First-principles data

At the RPBE level, GaAs in F-43m (in shear on (001) along [100], other stresses relaxed) shows a shear force per unit deformed area at 1.4% shear strain of 0.68 GPa, a shear force per unit deformed area at 3.5% shear strain of 1.70 GPa, a shear force per unit deformed area at 7% shear strain of 3.38 GPa, a shear force per unit deformed area at 10.5% shear strain of 5.00 GPa, a shear force per unit deformed area at 14% shear strain of 6.48 GPa and a shear force per unit deformed area at 17.5% shear strain of 7.74 GPa.
At the DD-PBE0 on HSE06 geometries level, a P-for-N substitution (P_N) in wurtzite AlN in P63mc (charge +3, spin 1/2, about C1 symmetry, nucleus: N with 4 Al at 1.83 to 1.91 Å, 3.19 Å from the atom with the most spin, mean of 2 alike) (remark: a lower, rearranged state exists) shows an a_iso(¹⁴N) of 8.24 MHz, a nitrogen-14 anisotropic hyperfine parameter (A∥ − a)/2 of 4.00 MHz, a ¹⁴N nuclear quadrupole coupling constant of 0.41 MHz and a site spin magnetisation (Voronoi-cell integration) of 0.075 electrons.
At the DFT (r2SCAN) level, Cl solute atom at the Σ3 (111) symmetric tilt grain boundary about [1-10] in fcc Ir (most stable site, one solute atom per 0.77 nm²) shows a distance from the Cl solute to the nearest Ir atom of 2.33 angstrom, a Bader partial charge of the Cl impurity atom of -0.33 e and a volume of the Voronoi polyhedron around the Cl solute of 14.7 Å3.
At the rev-vdW-DF2 on r2SCAN+rVV10 geometries level, one Li atom on free-standing pristine monolayer 1H-WS2 (remark: the same calculation in r2SCAN+rVV10 missed its lab check) shows an adsorption energy at the most stable site, relative to the isolated atom (positive = bound) of 1.29 eV and a transition-state energy relative to the isolated atom, for passage through the sheet of 3.45 eV.
According to r2SCAN+rVV10, the band of the bend of OH bonded to Si (mixed with the Si-O stretch of OH bonded to Si; the lower in wavenumber of 2 such; one mode per cell) at the reacting site before the step O-H* + HfBr4 → O-HfBr3* + HBr on (101) surface of α-cristobalite SiO2 with 4.9 Q³ silanols/nm² (1.6 nm² cell) (remark: not checked against measurements) has an out-of-plane IR intensity per cell of 3.5 km/mol.
According to LAK + Boltzmann transport, hcp Ru(10-11) with one adsorbed Cl atom per cell (cut with its top layer 0.34 Å above the next, 105 Å² surface cell) (remark: the same calculation in r2SCAN missed its lab check) has a diffusivity of surface scattering, 1 - p (0 if perfectly specular) of 0.635, a (ρ_film − ρ_0)·t/2 for a thick film with two identical surfaces, averaged over current directions of 5.71 μΩ cm nm, a resistivity increase due to surface scattering times film thickness, per surface, for thick films carrying current along [1-210] of 5.31 μΩ cm nm, a resistivity increase due to surface scattering times film thickness, per surface, for thick films carrying current along [10-1-2] of 6.10 μΩ cm nm, a defect cross-section for diffuse scattering of 11.5 Å² and a resistivity-thickness product increment from surface defects, per unit areal density (1 nm⁻²), referenced to the clean surface of 1.04 μΩ cm nm.
According to PBE0-D3(BJ)//ωB97X-D3(BJ), the gas-phase dissociative electron attachment e⁻ + Ti(NMe2)4 → Ti(NMe2)3 + NMe2⁻ (remark: not checked against measurements) has a minimum energy thermochemically required for the reaction at 0 K of 2.86 eV.
At the CCSD(T)//ωB97X-D3(BJ) level, gaseous PtI (name: platinum monoiodide) (remark: not checked against measurements; includes a large, rough spin-orbit shift; probably a little low, as the bonds to iodine come out too short) shows an EA (vertical) of 2.40 eV and a VDE of the anion of 2.43 eV.
At the r2SCAN+rVV10//rev-vdW-DF2 level, N-covered Ni(111) surface (atomic N adlayer) (0.85 nm² cell) (remark: not checked against measurements; at best metastable in rev-vdW-DF2; lies above a mixture of thinner and denser layers in rev-vdW-DF2; its magnetic state may differ from rev-vdW-DF2's) shows a mean formation energy per adsorbate at 16.5 per nm², against N2(g) of 1.02 eV.
According to rev-vdW-DF2, the reaction MoOBr2* → MoOBr* + Br* on Mo/N-terminated β-Mo2N(001) (remark: this method missed its lab check) has an activation energy (E_a) relative to the adsorbed reactant state of 0.34 eV.
According to DD-PBE0 on HSE06 geometries, O on N's site in Si2N2O in Cmc21 (charge 0, spin 1/2, about C1 symmetry, nucleus: O with 2 Si at 1.62 to 1.63 Å, 4.4 Å from the atom with the most spin) (remark: this charge is never the stable one) has an a_iso(¹⁷O) of -4.65 MHz, an A_dip(¹⁷O) (A∥ = A_iso + 2A_dip) of -0.77 MHz, an e²qQ/h for ¹⁷O of -5.55 MHz and a site spin magnetisation (Voronoi-cell integration) of 0.005 electrons.
At the scalar-relativistic LDA level, an isolated neutral Rb–In atom pair (lowest electronic state found, relative to the separate atoms) (remark: not checked against measurements) shows an E_int at R = 0.7 Å of 909.5 eV, an E_int at R = 0.8 Å of 552.5 eV, an E_int at R = 0.9 Å of 338.8 eV, an E_int at R = 1 Å of 214.4 eV, an E_int at R = 1.1 Å of 140.4 eV and an E_int at R = 1.2 Å of 94.33 eV.
At the hybrid DFT (HSE06) level, an O vacancy holding one H (charge 0; as H on metal; the missing O was bonded to 1 In, 1 Ga and 1 Zn; nearest metals Ga at 1.9 Å, In at 2.0 Å, Zn at 2.3 Å, In at 2.8 Å and Ga at 3.0 Å) in In-Ga-Zn oxide (amorphous, 3:2:1 metal atomic ratio) (remark: not checked against measurements; a learned potential made the glass; it may ionize in a larger cell) shows an energy of charge state q minus the mean energy of states q−1 and q+1 (q is never stable when positive) of 0.78 eV.
At the LAK on r2SCAN geometries level, an O atom (bonded to 1 In, 1 Ga and 3 Zn; to 1 In, 1 Ga and 2 Zn without the defect; 3.93 Å from the defect) at an O vacancy (charge 0; the missing O was bonded to 1 In, 1 Ga and 2 Zn; nearest metals Zn at 1.6 Å, In at 1.9 Å, Zn at 2.3 Å, Ga at 2.5 Å and Zn at 3.2 Å) in In-Ga-Zn oxide (amorphous, 1:1:2 metal atomic ratio) (remark: such values missed their lab check; a learned potential made the glass; it may ionize in a larger cell; includes a lasting rearrangement of the glass) shows a ¹⁷O quadrupolar coupling constant C_Q of -1.73 MHz.
At the r2SCAN+rVV10 level, polar orthorhombic (Pca21) Hf0.5Zr0.5O2 with Ge on 3.12% of the cation sites (stress-free, one quasi-random Zr16Hf15GeO64 cell, uniform polarization reversal through the tetragonal structure) (remark: this method missed its lab check; real films switch at far lower fields) shows an intrinsic coercive field from max. dE/dP along the path, forward switching of 11.6 MV/cm and a backward-switching intrinsic E_c, from the steepest gradient of the energy–polarization path of 11.1 MV/cm.
According to r2SCAN+rVV10, pentakis(dimethylamido)tantalum adsorbed on bare Co(0001) slab (0.84 nm² cell) (remark: crowded by its periodic images) has a nearest-neighbour distance from the molecule's H to surface Co of 2.09 angstrom and a total Bader charge of the adsorbed molecule of 0.00 e.
At the r2SCAN on r2SCAN+rVV10 geometries level, one Ar atom in a-Al2O3 (at one cell's lowest site, centred 2.37 Å from the nearest atom of the undisturbed glass, closest contact Ar to Al 2.71 Å) (remark: not checked against measurements; a learned potential made the glass) shows a ΔE_sol (free gas → dissolved state, negative if exothermic) of 1.05 eV.
According to r2SCAN+rVV10, the reaction Si-F + NH3 → Si-NH2 + HF of one molecule with one Si-F bond in F-doped silicon oxide (SiOF) with 7 at.% F (amorphous Si36F8O68 model) (at the bond with the lowest transition state found) (remark: barely checked against measurements; the glass is a bond-switching model; probably about 0.2 eV too low, to judge by coupled cluster on molecules) has an E_act with respect to the molecule's most favorable state next to the bond of 0.68 eV.
At the r2SCAN+rVV10 level, a regular Al-O bond near the interface of amorphous Al2O3 on amorphous InGaZnO4 (0.3 Å into the amorphous InGaZnO4 from interface 1, total charge 0, reaction: among the atoms of Al-O + HF, a step that breaks In-O, In-O, In-O, In-O, In-O, O-Al and O-H and forms In-F, In-O, In-O, In-O, In-O, O-Al and O-H) (remark: one path at one site in one model; a more direct path may be much lower; may include a change elsewhere in the stack; not checked against measurements) shows an E_TS − E(site⁰) − E(HF, gas) of 0.71 eV.
At the r2SCAN+rVV10 level, MoO2Cl2 adsorbed on a full inhibitor layer of CF3COOH (bound by CF3COOH → C2OF3* + O* + ½ H2; 3.9 per nm²), less one molecule per cell, on bare Mo(110) (1.54 nm² cell) shows a nearest-neighbour distance from the molecule's O to surface Mo of 2.08 angstrom, a h(Mo) of the precursor above the uppermost heavy atom of the unperturbed layer of -1.5 angstrom and a total Bader charge of the adsorbed molecule of -1.18 e.
According to hybrid DFT (HSE06), a C-for-O substitution (C_O) in o-HfO2 in Pca21 (charge +3, spin 1/2, on the O site with 4 Hf at a mean 2.18 Å, about C1 symmetry, nucleus: C with 2 O at 1.39 Å and 3 Hf at 2.25 to 2.74 Å, part of the defect and with the most spin) (remark: the electron may be partly the host's own) has a ¹³C hyperfine A-tensor eigenvalue closest to zero of 14.3 MHz, a ¹³C hyperfine tensor eigenvalue with the second-largest absolute value of 17.8 MHz, a principal ¹³C hyperfine coupling constant of largest magnitude of 211 MHz and a core contribution to A_iso(¹³C) of -73.1 MHz.
At the r2SCAN+rVV10 level, a surface Al atom (bonded to 6 Ni and 2 Al, and to N of the adsorbate; 0.2 Å above the adsorbate-free surface's top heavy atom; one of 2 alike) beside reacted SiH(NMe2)3 (split into C6H18N3Si (on Al and Ni) and H (on Ni)) on clean NiAl(110) (coverage 1.08 per nm²) (remark: other products may be lower) shows a minimum bond distance r_min(Al–Ni) of 2.50 angstrom, a maximum bond distance r_max(Al–Ni) of 2.72 angstrom, a lower end of the Al–Al bond-length range of 2.88 angstrom, an upper end of the Al–Al bond-length range of 2.94 angstrom and an Al–N bond length to the adsorbate of 2.14 angstrom.
According to PBE0-D3(BJ)//ωB97X-D3(BJ), the gas-phase ion-pair formation e⁻ + GeH3Ph → GeH3⁻ + Ph⁺ + e⁻ (remark: not checked against measurements) has a minimum energy thermochemically required for the reaction at 0 K of 10.29 eV.
At the RPBE//PBE0-D3(BJ) level, the gas-phase reaction Ni(Me-amd)2 → Ni(Me-amd) + Me-amd (Me-amd: N,N'-dimethylacetamidinate) (remark: not checked against measurements) shows a heat of reaction, ΔH, at 298 K of 315.9 kJ mol⁻¹.
According to ωB97X-D3(BJ), the transition state of the gas-phase reaction MoO2Br2 + Si(OOH)(OSiH3)3 → MoO(OOSi(OSiH3)3)(OH)Br2 (singlet path; second reactant: a molecular model of a hydroperoxide; surface modeled: silica) (remark: another of the model's groups binds in the highest saddle, which may lie too low) has a magnitude of the imaginary vibrational frequency of 1272 cm^-1, a bond length d_Mo–O of the additional bond between the two reacting species of 2.32 angstrom, a MBO(Mo–O) for the additional bond between reactants 1 and 2 of 0.20 and a net Hirshfeld charge on the first reactant moiety of 0.06 e.
According to ωB97X-D3(BJ), gaseous FeH2(CO) (name: carbonyldihydridoiron) (remark: a ground state's spin is unsure) has an E_ZPE of 0.456 eV, a smallest harmonic wavenumber of 110 cm^-1 and a max. harmonic vib. freq. of 2249 cm^-1.
According to scalar-relativistic r2SCAN, an isolated neutral Mg–Hg atom pair (lowest electronic state found, positive if the Hg end is positive) has a dipole moment at a separation of 0.25 Å of -3.49 D, a dipole moment at a separation of 0.3 Å of -4.37 D, a dipole moment at a separation of 0.35 Å of -2.81 D, a dipole moment at a separation of 0.4 Å of -0.25 D, a dipole moment at a separation of 0.45 Å of 0.63 D and a dipole moment at a separation of 0.5 Å of -0.09 D.
At the ωB97M(2)//PBE0-D3(BJ) level, the gas-phase reaction HfCp2Cl2 + HF → HfCp2FCl + HCl shows a ΔrH(298 K) of -7.9 kJ mol⁻¹.
At the DFT-LDA level, a parallel bilayer of WSe2 sliding from AbA BcB to AbA CaC stacking (at +1% biaxial strain, sites lettered from the bottom, anions in capitals) (remark: not checked against measurements) shows a lattice const. (fixed to the 1L value at this strain) of 3.285 angstrom, a change in the electrostatic potential step (top vacuum minus bottom vacuum) of 144.5 mV, a magnitude of ΔP_2D/2 on switching (out-of-plane dipole per unit area) of 0.640 pC/m, a barrier to relative in-plane translation of the layers of 19.53 meV per unit cell, a sliding energy barrier per unit area of 2.090 meV Å⁻² and a maximum lateral force per unit area during interlayer sliding of 564 MPa.
At the PBE0-D3(BJ)//ωB97X-D3(BJ) level, the gas-phase dissociative ionization e⁻ + SeCl(OiPr) → Se(OiPr)⁺ + Cl + 2 e⁻ (remark: not checked against measurements) shows a minimum energy thermochemically required for the reaction at 0 K of 11.00 eV.
At the HSE06 on r2SCAN+rVV10 geometries level, a (110) superlattice of rock-salt SrO and BaO (2 and 2 cation planes in turn, stress-free, space group Pmmn) (remark: not checked against measurements) shows a computed band gap of 3.6 eV.
According to optB88-vdW//rev-vdW-DF2, CH3F adsorbate on Mo3Si(110), Si-terminated (remark: the same calculation in rev-vdW-DF2 missed its lab check on binding energies) has a Gibbs adsorption energy within the harmonic approximation at 200 °C and 10 Pa of 0.71 eV, a Gibbs adsorption energy within the harmonic approximation at 300 °C and 10 Pa of 0.91 eV and a Gibbs adsorption energy within the harmonic approximation at 400 °C and 10 Pa of 1.12 eV.